We ran r2SCAN+rVV10 and r2SCAN on TlAgTeO3 in Iba2 (remark: signs depend on the cell's orientation) and found that its d15 coefficient is 1.7 pC/N, its d24 coefficient is -5.2 pC/N, its d31 coefficient is 4.6 pC/N, its d32 coefficient is 8.0 pC/N and its d33 coefficient is -29.1 pC/N.
We ran r2SCAN+rVV10 and r2SCAN on ordered Cd0.2Zn0.8Te in P3m1 (remark: signs depend on the cell's orientation) and found that its d15 coefficient is -1.5 pC/N, its d22 coefficient is 1.2 pC/N, its d31 coefficient is -0.1 pC/N and its d33 coefficient is -0.6 pC/N.
We ran DFT-r2SCAN on Cu2CdSiTe2S2 in C2 (remark: signs depend on the cell's orientation) and found that its d34 coefficient is -2.4 pC/N and its d36 coefficient is -2.7 pC/N.
We ran r2SCAN+U and HSE06 on Sr(VO)2(PO4)2 in Fdd2 (remark: signs depend on the cell's orientation) and found that its d15 coefficient is -5.4 pC/N, its d24 coefficient is -1.4 pC/N, its d31 coefficient is -5.8 pC/N, its d32 coefficient is 1.4 pC/N and its d33 coefficient is 0.4 pC/N.
We ran DFT-r2SCAN on Mg3CdS4 in P-43m (remark: signs depend on the cell's orientation) and found that its d14 coefficient is 10.0 pC/N.
We ran DFT-r2SCAN on Mg2CdO3 in Cc (remark: signs depend on the cell's orientation) and found that its d11 coefficient is 5.3 pC/N, its d12 coefficient is -5.7 pC/N, its d13 coefficient is 0.2 pC/N, its d15 coefficient is 6.2 pC/N, its d24 coefficient is 6.7 pC/N and its d26 coefficient is -10.6 pC/N.
We ran PBEsol+U on Ruddlesden-Popper bilayer calcium ruthenate (remark: signs depend on the cell's orientation) and found that its d14 coefficient is 0.1 pC/N, its d16 coefficient is -2.0 pC/N, its d21 coefficient is 2.8 pC/N, its d22 coefficient is -3.9 pC/N, its d23 coefficient is 1.0 pC/N and its d25 coefficient is -1.6 pC/N.
We ran r2SCAN+rVV10 and r2SCAN on CuInTeS in Cc (remark: signs depend on the cell's orientation) and found that its d11 coefficient is -1.8 pC/N, its d12 coefficient is 0.3 pC/N, its d13 coefficient is 0.3 pC/N, its d15 coefficient is 3.0 pC/N, its d24 coefficient is -3.0 pC/N and its d26 coefficient is 0.6 pC/N.